Simulation summary

## film of Ti2AlC (0001) (P63/mmc) on MgO2H2 (0001) (P-3m1), coincidence cell 2
r2SCAN+rVV10 results
remark: this method failed a lab check: work of separation
ideal work of separation: 0.546 J/m^2

## film of K (110) (Im-3m) on PtIn2 (110) (Fm-3m)
r2SCAN+rVV10 results
ideal work of separation: 1.01 J/m^2
closest atomic contact across the interface: 3.09 Å
work function of K minus that of PtIn2: -2.00 eV

## film of NaCl (110) (Fm-3m) on Bi2Se3O10 (110) (C2/c), coincidence cell 2
r2SCAN+rVV10 results
ideal work of separation: 0.370 J/m^2
closest atomic contact across the interface: 2.18 Å
interface dipole (ID): 0.260 eV

## film of NaCl (100) (Fm-3m) on CsPbBr3 (010) (Pnma)
r2SCAN+rVV10 results
ideal work of separation: 0.230 J/m^2
closest atomic contact across the interface: 3.00 Å
interface dipole (ID): -0.470 eV

## film of Si (100) (Fd-3m) on RbLaO2 (10-14) (R-3m)
r2SCAN+rVV10 results
ideal work of separation: 1.74 J/m^2
closest atomic contact across the interface: 1.69 Å
interface dipole (ID): 4.15 eV

## Fm-3m Cu(100) on P-421c Pd4S(001)
r2SCAN+rVV10 results
ideal work of separation: 3.66 J/m^2
closest atomic contact across the interface: 2.45 Å
work function of Cu minus that of Pd4S: -0.199 eV

## film of ScAlN2 (010) (Pmc21) [wurtzite (10-10)] on Pr2O3 (0001) (P-3m1)
r2SCAN+rVV10 results
ideal work of separation: 1.65 J/m^2
closest atomic contact across the interface: 2.01 Å
interface dipole (ID): -0.316 eV

## film of CaS (100) (Fm-3m) on BaZnOS (010) (Cmcm)
r2SCAN+rVV10 results
ideal work of separation: 0.526 J/m^2
closest atomic contact across the interface: 2.84 Å
interface dipole (ID): -0.543 eV